First-principles data

## β-Si3N4, phosphorus-vacancy pair (P_Si–V_N), charge -1, spin 1/2, on the N site with 3 Si at a mean 1.74 Å, about C1 symmetry, nucleus: N with 3 Si at 1.72 to 1.81 Å, 3.3 Å from the atom with the most spin
HSE06 results
remark: this charge is never the stable one
isotropic ¹⁴N hfcc: 31.7 MHz
¹⁴N anisotropic hyperfine constant b (A∥ = a + 2b): 1.56 MHz
¹⁴N nuclear quadrupole coupling constant: -2.28 MHz
nuclear quadrupole coupling asymmetry η: 0.20
integrated spin magnetization in the atom's Voronoi volume: 0.047 electrons
s-projected spin magnetization within the atom's PAW sphere: 0.010 electrons